Relaxed structures from a DFT study of Cr on Ge's site at the 30° Shockley partial in Ge (Fd-3m)

They can include metastable forms and reference structures, such as a clean host or a free molecule. Learned potentials proposed many of the starting structures, and made any amorphous part.

The defect in the dipole's cell (CrGe575, charge -1, net moment 3 μB), relaxed in r2SCAN:
576
Lattice="21.4749 -19.7064 0.976 20.3655 19.7064 -0.8394 0 0 16.0607" pbc="T T T"
Ge 12.512 9.427 -0.343
Ge 28.772 10.252 -0.272
Ge 17.224 6.146 -0.165
Ge 26.497 6.959 -0.177
Ge 19.524 9.418 -0.153
Ge 26.472 9.409 -0.192
Ge 14.851 10.243 -0.222
Ge 14.872 12.715 -0.207
Ge 17.28 3.687 -0.093
Ge 24.25 3.683 -0.069
Ge 24.191 6.138 -0.129
Ge 19.546 6.96 -0.133
Ge 21.844 10.235 -0.145
Ge 21.849 12.694 -0.119
Ge 17.213 13.526 -0.135
Ge 24.165 13.514 -0.143
Ge 17.266 15.989 -0.058
Ge 24.202 15.971 -0.079
Ge 21.947 2.859 -0.047
Ge 19.61 16.81 -0.032
Ge 19.749 -0.418 0.089
Ge 15.199 0.405 0.074
Ge 22.048 0.403 0.07
Ge 12.935 -0.43 0.155
Ge 12.97 -2.901 0.288
Ge 26.898 -2.867 0.268
Ge 29.324 -6.956 0.418
Ge 31.68 -3.601 0.438
Ge 10.747 -6.303 0.464
Ge 31.654 -6.094 0.513
Ge 10.74 -3.896 0.461
Ge 8.409 -7.023 0.588
Ge 6.139 -2.894 0.702
Ge 34.044 -2.768 0.689
Ge 6.201 -0.409 0.877
Ge 3.944 0.428 0.974
Ge 41.271 -0.424 1.112
Ge 38.978 0.408 1.165
Ge 4.23 2.886 1.202
Cr 34.16 -0.367 1.312
Ge 6.6 3.688 1.28
Ge 6.647 6.155 1.367
Ge 34.566 3.739 1.51
Ge 34.58 6.182 1.545
Ge 8.996 6.943 1.577
Ge 11.346 10.282 1.634
Ge 13.712 6.139 1.744
Ge 29.963 7.005 1.688
Ge 29.944 9.445 1.703
Ge 9.6 -0.653 1.794
Ge 11.435 2.811 1.752
Ge 32.267 2.931 1.784
Ge 13.755 3.672 1.831
Ge 27.672 6.148 1.818
Ge 16.04 6.962 1.825
Ge 16.027 9.427 1.798
Ge 18.357 10.241 1.85
Ge 25.314 10.226 1.823
Ge 25.312 12.677 1.844
Ge 18.461 2.862 1.939
Ge 25.426 2.863 1.939
Ge 20.773 3.68 1.947
Ge 27.722 3.693 1.882
Ge 20.714 6.136 1.884
Ge 23.028 6.954 1.877
Ge 23.002 9.409 1.859
Ge 18.369 12.704 1.875
Ge 20.697 13.52 1.897
Ge 25.561 0.406 2.031
Ge 20.746 15.98 1.967
Ge 23.07 16.806 1.952
Ge 16.288 -0.421 2.135
Ge 23.259 -0.419 2.066
Ge 30.121 -0.368 2.08
Ge 11.749 0.384 2.134
Ge 18.588 0.407 2.094
Ge 18.755 -16.823 2.194
Ge 21.077 -15.99 2.173
Ge 21.134 -13.53 2.249
Ge 21.071 -3.692 2.209
Ge 16.422 -2.877 2.226
Ge 23.384 -2.874 2.214
Ge 16.518 -12.695 2.309
Ge 23.461 -12.71 2.263
Ge 16.523 -10.244 2.335
Ge 23.48 -10.248 2.295
Ge 18.834 -9.423 2.293
Ge 25.809 -9.433 2.342
Ge 18.813 -6.968 2.28
Ge 25.801 -6.969 2.321
Ge 14.173 -6.167 2.349
Ge 21.126 -6.149 2.268
Ge 14.129 -3.712 2.293
Ge 28.1 -3.678 2.314
Ge 28.13 -6.145 2.399
Ge 9.581 -3.01 2.434
Ge 30.42 -2.807 2.377
Ge 30.493 -10.275 2.507
Ge 11.897 -9.463 2.463
Ge 11.882 -7.024 2.483
Ge 32.839 -6.934 2.558
Ge 7.254 -6.217 2.614
Ge 32.29 0.594 2.593
Ge 35.176 -6.104 2.745
Ge 7.276 -3.778 2.655
Ge 35.196 -3.611 2.765
Ge 7.577 0.376 2.8
Ge 37.576 -2.863 2.922
Ge 2.827 -0.427 2.974
Ge 0.542 0.415 3.03
Ge 37.778 -0.394 3.148
Ge 35.498 0.485 3.25
Ge 7.801 2.824 3.269
Ge 35.696 2.925 3.502
Ge 10.176 6.083 3.621
Ge 33.432 7.007 3.574
Ge 10.172 3.586 3.684
Ge 31.109 3.888 3.728
Ge 31.093 6.293 3.714
Ge 12.511 6.944 3.721
Ge 12.514 9.431 3.67
Ge 28.79 10.236 3.74
Ge 17.219 6.14 3.85
Ge 26.509 6.965 3.832
Ge 26.479 9.416 3.82
Ge 14.847 10.262 3.783
Ge 14.859 12.743 3.792
Ge 14.951 2.854 3.883
Ge 28.88 2.886 3.893
Ge 17.274 3.679 3.924
Ge 24.257 3.68 3.942
Ge 24.202 6.137 3.882
Ge 19.542 6.956 3.881
Ge 19.524 9.416 3.859
Ge 21.845 10.235 3.868
Ge 21.857 12.695 3.891
Ge 17.204 13.536 3.879
Ge 24.177 13.514 3.868
Ge 17.249 16.001 3.95
Ge 24.224 15.973 3.929
Ge 28.895 0.415 4.041
Ge 21.954 2.86 3.965
Ge 19.594 16.813 3.986
Ge 19.797 -0.416 4.09
Ge 26.633 -0.418 4.101
Ge 15.076 0.401 4.122
Ge 22.096 0.405 4.07
Ge 22.215 -16.819 4.17
Ge 17.636 -15.968 4.233
Ge 24.555 -15.988 4.194
Ge 17.596 -3.697 4.233
Ge 24.565 -3.696 4.245
Ge 19.899 -2.871 4.205
Ge 12.768 -0.456 4.232
Ge 17.671 -13.516 4.297
Ge 24.617 -13.527 4.274
Ge 19.985 -12.698 4.267
Ge 26.957 -12.714 4.34
Ge 19.994 -10.241 4.298
Ge 22.314 -9.425 4.3
Ge 15.346 -6.974 4.344
Ge 22.294 -6.967 4.285
Ge 17.651 -6.151 4.289
Ge 24.616 -6.154 4.312
Ge 12.972 -2.904 4.309
Ge 26.881 -2.866 4.283
Ge 13.068 -10.268 4.438
Ge 26.986 -10.244 4.364
Ge 15.367 -9.424 4.353
Ge 29.337 -6.942 4.435
Ge 29.325 -9.427 4.485
Ge 10.7 -6.174 4.487
Ge 31.672 -6.074 4.527
Ge 10.684 -3.711 4.492
Ge 31.687 -3.575 4.459
Ge 8.406 -7.023 4.603
Ge 6.184 -2.926 4.706
Ge 34.074 -2.805 4.826
Ge 6.399 -0.459 4.821
Ge 4.098 0.407 4.935
Ge 32.263 0.681 5.09
Ge 41.203 -0.421 5.151
Ge 38.907 0.419 5.208
Ge 4.254 2.876 5.204
Ge 34.429 -0.373 5.282
Ge 6.615 3.679 5.275
Ge 6.657 6.15 5.37
Ge 34.58 3.81 5.517
Ge 34.585 6.236 5.573
Ge 9.002 6.942 5.587
Ge 11.345 10.28 5.648
Ge 32.28 3.039 5.671
Ge 29.941 9.458 5.749
Ge 11.405 2.793 5.782
Ge 13.701 6.126 5.761
Ge 27.661 6.158 5.842
Ge 16.033 6.957 5.835
Ge 29.952 7.023 5.758
Ge 16.023 9.426 5.801
Ge 25.314 10.223 5.838
Ge 18.466 2.861 5.95
Ge 13.738 3.654 5.85
Ge 27.707 3.704 5.889
Ge 20.718 6.136 5.895
Ge 23.031 6.953 5.887
Ge 23.003 9.407 5.871
Ge 18.356 10.237 5.859
Ge 18.373 12.701 5.879
Ge 25.308 12.672 5.864
Ge 20.702 13.519 5.904
Ge 30.225 -0.36 5.996
Ge 25.415 2.866 5.964
Ge 20.777 3.68 5.959
Ge 20.756 15.979 5.97
Ge 23.083 16.808 5.956
Ge 16.327 -0.422 6.1
Ge 23.22 -0.419 6.119
Ge 18.617 0.407 6.075
Ge 25.507 0.41 6.102
Ge 18.748 -16.817 6.22
Ge 21.075 -15.987 6.195
Ge 21.067 -3.691 6.228
Ge 16.427 -2.878 6.232
Ge 23.379 -2.874 6.232
Ge 21.13 -13.527 6.267
Ge 16.531 -12.678 6.322
Ge 23.457 -12.704 6.282
Ge 23.48 -10.242 6.311
Ge 18.838 -9.416 6.312
Ge 18.812 -6.963 6.301
Ge 25.806 -6.961 6.336
Ge 21.124 -6.147 6.287
Ge 14.135 -3.715 6.314
Ge 28.103 -3.662 6.33
Ge 11.577 0.357 6.256
Ge 16.527 -10.231 6.352
Ge 25.811 -9.426 6.359
Ge 11.886 -7.028 6.446
Ge 14.178 -6.169 6.357
Ge 28.137 -6.133 6.411
Ge 30.434 -2.8 6.397
Ge 30.495 -10.277 6.52
Ge 11.897 -9.465 6.45
Ge 32.836 -6.938 6.577
Ge 7.248 -6.224 6.635
Ge 9.55 -3.001 6.583
Ge 7.255 -3.788 6.702
Ge 35.181 -6.141 6.781
Ge 35.214 -3.667 6.853
Ge 2.892 -0.424 6.923
Ge 7.396 0.412 6.921
Ge 37.58 -2.876 6.953
Ge 0.604 0.416 6.989
Ge 37.741 -0.407 7.224
Ge 9.532 -0.648 7.256
Ge 7.765 2.846 7.302
Ge 35.441 0.453 7.369
Ge 35.655 2.918 7.495
Ge 10.167 6.086 7.64
Ge 33.426 7.027 7.603
Ge 10.154 3.591 7.705
Ge 31.146 3.734 7.743
Ge 31.129 6.188 7.73
Ge 12.505 6.941 7.737
Ge 12.514 9.425 7.683
Ge 26.472 9.412 7.839
Ge 14.854 10.239 7.799
Ge 28.771 10.256 7.762
Ge 14.878 12.709 7.811
Ge 14.966 2.853 7.895
Ge 28.865 2.9 7.9
Ge 17.281 3.685 7.933
Ge 17.226 6.143 7.858
Ge 24.189 6.139 7.902
Ge 19.548 6.958 7.893
Ge 26.495 6.962 7.853
Ge 19.526 9.417 7.871
Ge 21.846 10.233 7.881
Ge 21.852 12.692 7.906
Ge 17.219 13.519 7.889
Ge 24.168 13.512 7.884
Ge 24.205 15.97 7.947
Ge 29.045 0.45 8.001
Ge 21.944 2.86 7.984
Ge 24.247 3.685 7.962
Ge 17.277 15.981 7.962
Ge 19.62 16.807 7.996
Ge 19.746 -0.417 8.122
Ge 26.748 -0.409 8.087
Ge 15.201 0.404 8.104
Ge 22.043 0.404 8.104
Ge 22.233 -16.819 8.177
Ge 24.571 -15.991 8.197
Ge 19.89 -2.872 8.223
Ge 12.936 -0.43 8.184
Ge 17.613 -15.981 8.252
Ge 17.66 -13.523 8.317
Ge 24.625 -13.529 8.281
Ge 19.978 -12.704 8.285
Ge 26.965 -12.723 8.349
Ge 19.994 -10.245 8.314
Ge 22.313 -9.425 8.316
Ge 22.298 -6.966 8.3
Ge 17.64 -6.148 8.307
Ge 24.621 -6.149 8.327
Ge 17.587 -3.693 8.251
Ge 24.568 -3.689 8.26
Ge 12.97 -2.902 8.318
Ge 26.889 -2.864 8.299
Ge 26.987 -10.251 8.377
Ge 15.361 -9.426 8.372
Ge 15.334 -6.976 8.364
Ge 13.047 -10.237 8.462
Ge 29.324 -9.432 8.498
Ge 29.329 -6.947 8.451
Ge 10.748 -6.304 8.495
Ge 31.664 -6.087 8.548
Ge 10.741 -3.897 8.492
Ge 31.667 -3.59 8.488
Ge 8.409 -7.021 8.62
Ge 6.142 -2.897 8.729
Ge 34.042 -2.828 8.874
Ge 6.205 -0.41 8.899
Ge 3.95 0.428 8.993
Ge 41.301 -0.427 9.128
Ge 39.02 0.415 9.182
Ge 4.233 2.886 9.23
Ge 6.602 3.686 9.309
Ge 34.261 -0.382 9.37
Ge 6.647 6.154 9.396
Ge 34.566 3.77 9.548
Ge 34.582 6.208 9.585
Ge 8.996 6.94 9.607
Ge 29.953 7.022 9.733
Ge 29.94 9.458 9.744
Ge 11.347 10.27 9.662
Ge 9.599 -0.654 9.823
Ge 11.435 2.809 9.782
Ge 32.261 3.004 9.781
Ge 13.712 6.135 9.771
Ge 16.043 6.952 9.848
Ge 16.033 9.413 9.817
Ge 13.755 3.67 9.86
Ge 27.711 3.703 9.915
Ge 20.713 6.138 9.914
Ge 27.665 6.158 9.853
Ge 23.027 6.955 9.909
Ge 23.001 9.41 9.89
Ge 18.36 10.233 9.875
Ge 25.313 10.228 9.855
Ge 18.377 12.694 9.899
Ge 25.311 12.678 9.875
Ge 20.703 13.515 9.923
Ge 18.46 2.863 9.97
Ge 25.418 2.867 9.973
Ge 20.772 3.681 9.978
Ge 20.755 15.974 9.994
Ge 23.078 16.804 9.98
Ge 23.25 -0.418 10.105
Ge 30.094 -0.39 10.079
Ge 18.587 0.409 10.127
Ge 25.547 0.411 10.074
Ge 18.765 -16.819 10.225
Ge 21.087 -15.988 10.202
Ge 21.068 -3.691 10.241
Ge 23.38 -2.873 10.246
Ge 16.288 -0.419 10.167
Ge 11.748 0.382 10.164
Ge 21.137 -13.529 10.279
Ge 16.524 -12.688 10.343
Ge 23.463 -12.71 10.293
Ge 23.48 -10.248 10.326
Ge 18.835 -9.421 10.325
Ge 18.812 -6.966 10.311
Ge 21.125 -6.148 10.299
Ge 14.129 -3.71 10.324
Ge 28.086 -3.679 10.349
Ge 16.422 -2.876 10.257
Ge 16.524 -10.239 10.368
Ge 25.809 -9.433 10.372
Ge 25.799 -6.969 10.351
Ge 14.172 -6.164 10.381
Ge 28.128 -6.146 10.431
Ge 30.408 -2.822 10.427
Ge 32.249 0.642 10.404
Ge 30.493 -10.28 10.536
Ge 11.895 -9.458 10.502
Ge 11.881 -7.02 10.519
Ge 9.581 -3.01 10.464
Ge 32.843 -6.95 10.59
Ge 7.253 -6.217 10.647
Ge 7.275 -3.778 10.686
Ge 35.195 -6.168 10.785
Ge 7.574 0.373 10.829
Ge 35.239 -3.701 10.857
Ge 37.61 -2.9 10.956
Ge 2.845 -0.429 10.995
Ge 0.568 0.414 11.05
Ge 37.903 -0.44 11.176
Ge 35.644 0.39 11.273
Ge 7.799 2.821 11.3
Ge 35.698 2.874 11.495
Ge 33.434 7.001 11.619
Ge 10.171 3.582 11.714
Ge 10.175 6.078 11.651
Ge 31.095 6.285 11.745
Ge 12.514 9.42 11.7
Ge 31.108 3.877 11.762
Ge 12.51 6.936 11.751
Ge 14.857 10.223 11.81
Ge 28.787 10.239 11.781
Ge 14.882 12.686 11.821
Ge 14.95 2.855 11.914
Ge 28.875 2.889 11.918
Ge 17.217 6.141 11.881
Ge 24.199 6.14 11.916
Ge 19.541 6.957 11.913
Ge 26.505 6.968 11.868
Ge 19.523 9.417 11.891
Ge 26.476 9.419 11.854
Ge 21.844 10.235 11.899
Ge 21.857 12.695 11.924
Ge 17.217 13.509 11.907
Ge 24.176 13.514 11.9
Ge 21.952 2.862 11.998
Ge 17.273 3.68 11.955
Ge 24.255 3.683 11.977
Ge 17.273 15.969 11.988
Ge 24.223 15.974 11.962
Ge 19.61 16.803 12.015
Ge 19.796 -0.414 12.125
Ge 26.651 -0.414 12.129
Ge 22.094 0.407 12.108
Ge 28.921 0.418 12.065
Ge 22.221 -16.82 12.2
Ge 24.559 -15.989 12.223
Ge 19.897 -2.87 12.237
Ge 15.074 0.402 12.154
Ge 17.634 -15.988 12.262
Ge 17.669 -13.53 12.329
Ge 24.619 -13.527 12.304
Ge 19.983 -12.706 12.297
Ge 19.992 -10.247 12.328
Ge 22.311 -9.429 12.33
Ge 22.292 -6.97 12.315
Ge 17.65 -6.151 12.32
Ge 24.614 -6.156 12.343
Ge 17.595 -3.697 12.265
Ge 24.56 -3.697 12.276
Ge 12.971 -2.903 12.341
Ge 26.875 -2.865 12.317
Ge 12.766 -0.455 12.264
Ge 26.958 -12.716 12.369
Ge 26.986 -10.246 12.394
Ge 15.366 -9.425 12.386
Ge 15.345 -6.974 12.376
Ge 13.069 -10.272 12.475
Ge 29.325 -9.433 12.514
Ge 29.336 -6.949 12.464
Ge 10.698 -6.171 12.521
Ge 10.682 -3.708 12.524
Ge 31.694 -3.599 12.494
Ge 8.404 -7.02 12.639
Ge 31.674 -6.094 12.558
Ge 6.183 -2.925 12.738
Ge 34.091 -2.862 12.862
Ge 6.398 -0.458 12.854
Ge 4.095 0.405 12.97
Ge 32.351 0.615 12.975
Ge 41.254 -0.432 13.174
Ge 38.981 0.407 13.233
Ge 4.252 2.875 13.236
Ge 34.508 -0.438 13.262
Ge 6.614 3.676 13.306
Ge 6.655 6.147 13.401
Ge 34.602 3.742 13.548
Ge 34.595 6.187 13.599
Ge 9 6.936 13.617
Ge 32.301 2.969 13.666
Ge 11.343 10.268 13.678
Ge 11.403 2.793 13.813
Ge 13.7 6.126 13.794
Ge 29.959 7.006 13.795
Ge 16.025 9.419 13.842
Ge 29.944 9.446 13.782
Ge 13.737 3.654 13.882
Ge 27.713 3.701 13.923
Ge 20.715 6.138 13.928
Ge 27.664 6.155 13.872
Ge 16.033 6.953 13.872
Ge 23.028 6.954 13.92
Ge 23 9.409 13.904
Ge 18.356 10.234 13.895
Ge 25.311 10.224 13.872
Ge 18.374 12.696 13.92
Ge 25.305 12.674 13.898
Ge 20.702 13.517 13.939
Ge 30.292 -0.373 13.988
Ge 18.464 2.863 13.983
Ge 25.42 2.865 13.995
Ge 20.775 3.682 13.991
Ge 20.757 15.977 14.008
Ge 23.083 16.808 13.99
Ge 16.324 -0.422 14.132
Ge 23.234 -0.419 14.149
Ge 18.614 0.409 14.108
Ge 25.528 0.409 14.134
Ge 21.076 -15.989 14.224
Ge 18.753 -16.825 14.252
Ge 21.131 -13.53 14.298
Ge 23.457 -12.705 14.312
Ge 23.48 -10.244 14.341
Ge 18.836 -9.422 14.342
Ge 18.811 -6.968 14.331
Ge 21.123 -6.149 14.317
Ge 14.135 -3.715 14.345
Ge 21.067 -3.692 14.258
Ge 16.426 -2.878 14.264
Ge 23.379 -2.874 14.264
Ge 11.574 0.357 14.288
Ge 16.529 -12.692 14.353
Ge 16.525 -10.241 14.382
Ge 25.81 -9.429 14.389
Ge 25.805 -6.963 14.365
Ge 14.177 -6.169 14.388
Ge 28.136 -6.138 14.44
Ge 28.103 -3.666 14.354
Ge 30.437 -2.817 14.424
Ge 11.896 -9.466 14.483
Ge 11.885 -7.029 14.478
Ge 30.492 -10.284 14.55
Ge 32.835 -6.954 14.61
Ge 9.548 -2.999 14.615
Ge 7.245 -6.221 14.669
Ge 7.252 -3.785 14.735
Ge 35.195 -6.203 14.79
Ge 35.233 -3.756 14.866
Ge 37.589 -2.902 14.97
Ge 2.891 -0.424 14.964
Ge 0.601 0.412 15.037
Ge 7.392 0.413 14.956
Ge 37.794 -0.431 15.203
Ge 9.529 -0.647 15.289
Ge 7.763 2.846 15.334
Ge 35.49 0.305 15.398
Ge 35.659 2.812 15.526
Ge 33.435 7.004 15.623
Ge 10.153 3.592 15.737
Ge 10.166 6.086 15.672
Ge 31.181 3.669 15.776
Ge 31.148 6.139 15.752
Ge 12.505 6.943 15.77
Ge 14.965 2.854 15.926
Ge 28.881 2.888 15.925
Ge 29.107 0.443 16.025
Ge 26.79 -0.412 16.111
Ge 22.229 -16.821 16.21
Ge 24.567 -15.993 16.229
Ge 17.594 -16.002 16.281
Ge 17.656 -13.54 16.347
Ge 24.622 -13.532 16.312
Ge 19.974 -12.712 16.315
Ge 19.992 -10.251 16.344
Ge 22.312 -9.428 16.346
Ge 22.299 -6.968 16.33
Ge 17.639 -6.151 16.337
Ge 17.587 -3.695 16.281
Ge 24.573 -3.689 16.289
Ge 19.89 -2.873 16.253
Ge 26.962 -12.727 16.379
Ge 26.984 -10.255 16.407
Ge 15.36 -9.432 16.4
Ge 15.333 -6.981 16.393
Ge 24.623 -6.15 16.357
Ge 13.05 -10.254 16.485
Ge 29.32 -9.439 16.528
